DFT results

compound & symmetry & case & functional & remark & result \\
\hline
thermal ALD of RuSi on Ru/Si-terminated CsCl-type RuSi(110) from Ru(Me-amd)2(CO)2, then SiH3CH3 & - & doses: 10 Pa for 2 s then 100 Pa for 10 s, with 5 s purges, Me-amd: N,N'-dimethylacetamidinate & a mean-field microkinetic model on optB88-vdW//rev-vdW-DF2 (worse than guessing on published processes) & this model missed its lab check; growth from the precursor alone may be false; the model has no sink for the precursor's carbon, so any that stays limits growth; no growth of RuSi, with solid C favoured; that may be false, as this functional puts deposition too far uphill; not yet steady & net per-cycle Ru growth at 100 °C 0.00 atoms/nm²; net per-cycle Si growth at 100 °C 0.010 atoms/nm² \\
m-ZrO2 (010) slab in vacuum (P21/c, 6 cation layers) & - & with 2 H2O taken up on each face per 27 Å² cell & LDA on r2SCAN+rVV10 geometries & the same calculation in r2SCAN+rVV10 missed its lab check & specific surface energy (mean of both faces, relative to the crystal and free H2O at 0 K) -0.48 J/m2; [E(slab + n H2O) − E(bare slab) − n E(H2O)]/n -1.727 eV \\
InGaZnO4 in a low-density amorphous state at 5.53 g/cm³ & - & O atom (bonded to 1 In, 1 Ga and 2 Zn; 2.91 Å from the defect) at an O vacancy holding one H (charge +1; as H on metal; the missing O was bonded to 1 Ga and 2 Zn; nearest metals Ga at 1.7 Å, Zn at 1.8 Å, Zn at 2.4 Å, Zn at 3.3 Å and Zn at 3.4 Å) & DFT (r2SCAN) & not checked against measurements; a learned potential made the glass; without the cell's charged background, about 0.2 eV higher per unit of positive charge; with the core hole its sign may differ & ΔEB(O 1s, initial state) with respect to the pristine-film O average 0.39 eV; initial-state oxygen 1s core-electron binding energy minus that of the same atom without the defect -0.12 eV \\
TiN(111) covered by 2/3 ML O + 1/3 ML OH, both on the N sites that continue the bulk lattice & - & C atom (in C6H19N2Si, which has no bond to the surface; bonded to 3 H and Si; C-Si 1.87 Å) of reacted SiMe2(NMe2)2 (turned into C6H19N2Si (with H from the slab, with no bond to the surface)), coverage 1.08 per nm² & PBEsol ΔSCF on r2SCAN+rVV10 geometries & its lab check passed, but had no case like this; an idealized termination; other products may be lower; a charge-transfer final state, so the main line may lie higher & C 1s core-level binding energy relative to EF (calibrated against one experimental peak) 286.25 eV \\
Si & - & substitutional bismuth atom complexed with a substitutional sulfur atom (Bi_Si–S_Si), charge +1, atom: Si with 1 S at 2.30 Å and 3 Si at 2.34 to 2.37 Å, 2.3 Å from the defect & r2SCAN ΔSCF & such values missed their lab check; one k-point can split like atoms by about 0.3 eV; the frozen core may make Si's shifts 10 to 20% too large & Si 2p core-level shift relative to the perfect crystal 1.14 eV; initial-state Si 2p binding-energy shift with respect to the pristine crystal 1.18 eV; final-state term of the Si 2p CLS (referenced to the defect-free bulk) -0.04 eV \\
isolated slab with 8 metal-atom layers built from bulk P42/nmc HfO2 in the (112) orientation & - & indexed on a 3.6 × 3.6 × 5.2 Å cell, with 3 HCl taken up on each face per 36 Å² cell & r2SCAN on r2SCAN+rVV10 geometries & not checked against measurements; it may have no barrier to the lower form; sensitive to the arrangement of H; only metastable & magnitude of the vacuum-level offset between the two faces 0.00 eV \\
reaction Ru(cyclo[CH2CHCHCHCHCH])* → Ru* + cyclo[CH2CHCHCHCHCH]* on Ru(0001) precovered with 9.8 O per nm² & - & 1.02 nm² cell & harmonic transition-state theory on rev-vdW-DF2 & this method missed its lab check on clean surfaces' barriers; the layer rearranges into a higher form than its reference, and a lower one may exist; an adsorbed state may be short-lived; the barrier may be too high, as the path starts above the reactants' lowest state; DFT didn't follow the whole path & log10 of the reverse rate constant in s⁻¹ at 300 °C, per site at unit coverages -3.8 \\
zb-Al0.67Sc0.33N:B with B on 8.33% of cation sites & - & stress-free, one quasi-random Al28Sc16B4N48 cell & r2SCAN+rVV10 & - & effective coordination number around N 3.2; mean bond distance of N to its bonded neighbours 1.856 Å \\
Ir & Fm-3m & in shear on (110) along [001], other stresses relaxed & DFT (r2SCAN) & past the first instability in r2SCAN & relative volume change at 14% shear strain 2.1 %; relative volume change at 17.5% shear strain 3.3 %; relative volume change at 21% shear strain 4.7 %; relative volume change at 24.5% shear strain 6.2 %; relative volume change at 26.2% shear strain 7.0 %; relative volume change at 28% shear strain 7.8 % \\
free-standing Hf0.5Zr0.5O2 slab (parent phase: polar orthorhombic Pca21, orientation: (100), cation layers: 2) & - & polar axis c, Hf and Zr in alternate planes, in-plane lattice relaxed, with areas as cut, bare, faces named by its polarization as cut & PBEsol on r2SCAN+rVV10 geometries & not checked against measurements; the film left that phase as it relaxed, and what it became depends on the search & slab energy in excess of the bulk crystal divided by the total area of both surfaces 0.770 J/m2; excess energy over the monoclinic bulk crystal (space group P21/c) 668.0 meV per cation; vacuum level offset ΔE_vac (positive polar face minus negative polar face) 0.00 eV \\
hexagonal La2O3 & P-3m1 & F on O's site next to a vacancy of La, charge -2, on the O site with 4 La at 2.37 to 2.45 Å, atom: F with 3 La at 2.47 to 2.50 Å and 3 O at 2.81 to 3.07 Å, part of the defect & PBEsol ΔSCF on r2SCAN geometries & such values missed their lab check, which had only other elements & ΔEB(F 1s) relative to F_O (q = +1) -0.76 eV \\
a-SiO2 with an OH site density of 4.1 sites/nm² & - & reaction O-[C3H9Si]* + Ru(acac)2(CO)2 → O-Ru(acac)(CO)2* + [C3H9Si]acac (Ru(acac)2(CO)2 = bis(acetylacetonato)dicarbonylruthenium) at a full inhibitor layer of (dimethylamino)trimethylsilane (bound by SiMe3(NMe2) + H* → SiC3H9* + C2H7N; 2.8 per nm²), less one molecule per cell,, 1.45 nm² cell & r2SCAN+rVV10 & one patch of a glass that a learned potential made; the slab has a lower form & Bader charge of the reacting Si atom at the transition state 2.92 e; Bader charge of the reacting Ru atom at the transition state 1.43 e \\
the reaction CH2NH2* → CH2* + NH2* on Mo(321) & - & - & harmonic transition-state theory on optB88-vdW//rev-vdW-DF2 & the same calculation in rev-vdW-DF2 missed its lab check on barriers & decadic logarithm of the forward rate coefficient in s⁻¹ at 200 °C 6.6; decadic logarithm of the forward rate coefficient in s⁻¹ at 300 °C 7.8; decadic logarithm of the forward rate coefficient in s⁻¹ at 400 °C 8.6; log10 of the reverse rate constant in s⁻¹ at 300 °C, per site at unit coverages -3.3 \\
transition state for diffusion of N into the Al-terminated θ-CuAl2(001) surface & - & 1.4 N atoms/nm², between its most stable site on the surface and that up to 2.15 Å deep & rev-vdW-DF2 & - & maximum displacement of the host atoms 0.70 Å; energy cost of distorting the host lattice 0.59 eV \\
intermediate minimum along the reaction coordinate for Ge–Te scission by HF in the water-solvated GeTe model cluster GeH2(OH)-TeGeH3 & - & 3 further explicit waters, etchant at 1 mol/L, associative path; at this point: adduct & B3LYP-D4/C-PCM & - & Ge(central)–Te(leaving) bond length 2.830 Å; interatomic distance between Ge and F in the new bond 1.967 Å; angle subtended at the central atom by the added group and the leaving group 176 ° \\
Ge in the symmetric tilt Σ3(111)/[1-10] GB of fcc Cu & - & one solute atom per 0.66 nm² & RPBE & only its sign in r2SCAN was checked against measurements & ΔW_sep per solute atom (Rice-Wang), solute at the most stable site of either fracture surface, negative for embrittlement -0.64 eV \\
c-In2O3 & - & cadmium substitutional on indium (Cd_In), charge -1, on the In site with 6 O at 2.13 to 2.23 Å & DFT (r2SCAN) & - & mean QTAIM charge q(O) of 2 atoms 2.2 Å from the centre of the defect -1.27 e; mean QTAIM charge q(O) of 4 atoms 2.3 Å from the centre of the defect -1.27 e; mean QTAIM charge q(In) of 6 atoms 3.4 Å from the centre of the defect 1.93 e; mean QTAIM charge q(In) of 3 atoms 3.8 Å from the centre of the defect 1.93 e \\
a-In–Ga–Zn–O with cation ratio In:Ga:Zn = 3:1:1 & - & In atom (neighbours O at 2.09, 2.12, 2.19, 2.21, 2.26 and 2.31 Å; nearest metal In at 3.16 Å; 2.73 Å from the defect) at interstitial H (charge +1; as a hydroxyl; nearest metals In at 2.5 Å, Ga at 2.6 Å, In at 2.7 Å, In at 2.7 Å and In at 2.8 Å) & HSE06 on r2SCAN geometries & such values missed their lab check, which had only other elements; a learned potential made the glass & ¹¹⁵In NMR quadrupolar coupling parameter C_Q 196 MHz; electric field gradient asymmetry parameter 0.66 \\
cubic Rh & Fm-3m, cubic & N-O interstitial pair, 108-site supercell, 2.30 Å apart, sharing 1 host neighbour, N beside 4 Rh, O beside 4 Rh & PBEsol on rescaled r2SCAN geometries & not checked against measurements & binding energy of the complex (positive if association is favoured) -1.149 eV \\
a-In–Ga–Zn–O with cation ratio In:Ga:Zn = 1:3:6 & - & O atom (bonded to 1 Ga and 2 Zn; 3.27 Å from the defect) at interstitial H (charge +1; as a hydroxyl; nearest metals Zn at 2.4 Å, Ga at 2.5 Å, Zn at 2.6 Å, Zn at 2.8 Å and Zn at 2.9 Å) & DFT (r2SCAN) & such values missed their lab check; a learned potential made the glass & nuclear quadrupole coupling constant C_Q of ¹⁷O 5.45 MHz; electric field gradient asymmetry parameter 0.22 \\
MoP & P-6m2 & Ru migration by the vacancy mechanism, on P's site, paired with a vacancy of P & DFT (r2SCAN) & - & net Bader charge of the Ru atom in the transition state -0.27 e; μ(Ru) at the transition state 0.0 μ_B; relaxation volume at the saddle point 2.6 Å3; d_min(Ru-P) at the TS 2.21 Å; d_min(Ru-Mo) at the TS 2.42 Å \\
a-ZrSiO4 & - & reaction Zr-O + H2O → Zr-OH + H-O of one molecule with one Zr-O bond, at one 2.23 Å bond picked as typical, with the attacked Zr bonded to 7 O, and the leaving O to 4 Zr at angles of 97°, 109° and 140° to the bond & rev-vdW-DF2 on r2SCAN+rVV10 geometries & the same calculation in r2SCAN+rVV10 missed its lab check on reaction energies; a learned potential made the glass; other bonds change too; the search is unsure in glasses with a metal; the attacked bond doesn't fully break & energy change on reaction, starting from the free gas and the gas-free glass (negative when favoured) 0.88 eV \\
CuAu-type InGaAs2 & - & nitrogen substitutional on arsenic complexed with the arsenic vacancy (N_As–V_As), an ordered alloy, in the lowest form on its migration path & hybrid DFT (HSE06) & a rival form or path lies close; not checked against measurements & defect relaxation volume in charge state +1 at EF = E_VBM -38.6 Å3; defect relaxation volume in charge state +1 at EF = E_CBM -22.0 Å3 \\
ZrO2:Ti (Pca2₁, Ti on 6.25% of cation sites) & - & (111) film at -2% biaxial strain, one quasi-random Zr30Ti2O64 cell, lowest unconstrained path found for polarization reversal in 32 formula units & r2SCAN+rVV10 & - & average volume per cation in the transition-state structure 33.41 Å3; calculated band gap Eg (at the transition state) 3.62 eV \\